First-principles data

With ωB97M(2)//PBE0-D3(BJ), we obtain for the gas-phase reaction WO2(NMe2)2 → WO2(NMe2) + NMe2 (remark: not checked against measurements) a BDE_298 of 375.6 kJ mol⁻¹. Calculations on a Sb atom occupying a P lattice site (Sb_P) in zinc blende AlP [F-43m, No. 216] with r2SCAN yield a number of unpaired electrons in the +1 charge state of 1, a number of unpaired electrons in the 0 charge state of 0.0 and a m_loc(Sb), q = +1, PAW-sphere projection of 0.14 μ_B. With r2SCAN+rVV10, we obtain for hydroxylated MgO(111), with 13.1 bridging OH per nm², after replacing 1.1 OH per nm² by Cl (0.92 nm² cell) (remark: from a provisional projection) an initial-state average ICOHP of the back bonds to O left unbroken, for surface Mg that gains 1 added Cl neighbours of -1.42 eV and a mean ICOHP per intact Mg–O back bond in the modified surface, surface Mg carrying 1 added Cl of -1.45 eV. With r2SCAN, we obtain for TiSi2 [Fddd] (C54 structure, axes b < a < c, in tension along [100], other stresses relaxed) a length of the most stretched Ti–Si bond at 0% tensile strain of 2.778 Å, a length of the most stretched Ti–Si bond at 1% tensile strain of 2.807 Å, a length of the most stretched Ti–Si bond at 2.5% tensile strain of 2.851 Å, a length of the most stretched Ti–Si bond at 5% tensile strain of 2.928 Å, a length of the most stretched Ti–Si bond at 7.5% tensile strain of 3.009 Å and a length of the most stretched Ti–Si bond at 8.8% tensile strain of 3.052 Å. With rev-vdW-DF2//r2SCAN+rVV10, we obtain for the etch step H2O2(g) → H2O (near the surface, with no covalent bond to it) + O (on its neighbour Si and a further Si), with the surface's Si-Si parted (the first reaction of H2O2 near the Ge-Si back bond of (*Si)2(*SiH)GeH; Ge in place of the reacting Si atom) on Si(100)-(2×1):H with one H on each dimer atom (simulation cell with a 1.18 nm² cross-section parallel to the surface) (remark: not checked against measurements) a pre-reaction adsorption energy, negative for a bound state of -0.26 eV and an energy of reaction, separated reactants to product of -4.65 eV. Calculations on the gas-phase dissociative electron attachment e⁻ + ZrCl4(C2H4) → ZrCl3(C2H4) + Cl⁻ with B2GP-PLYP-D3(BJ)//ωB97X-D3(BJ) (remark: not checked against measurements) yield an Eth (thermochemical, 0 K) of 0.55 eV. Calculations on the Al3Sc(100) surface Al vacancy (L12, Al/Sc-terminated) (bulk-terminated, minimum-surface-energy termination) with PBEsol (remark: the same calculation in r2SCAN missed its lab check on pure metals' adatoms; uses lower magnetic states in which it wasn't relaxed) yield a diffusion barrier Em of 2.59 eV and an Arrhenius activation energy for diffusion (formation + migration), stoichiometric material at 300 °C of 3.68 eV. With rev-vdW-DF2 on r2SCAN+rVV10 geometries, we obtain for one H2O molecule on free-standing monolayer 1H-MoS2 with one S vacancy in the upper face (remark: r2SCAN+rVV10 missed its lab check on the few such cases measured) an adsorption energy (in its physisorption well on the upper side, negative if bound) of -0.184 eV.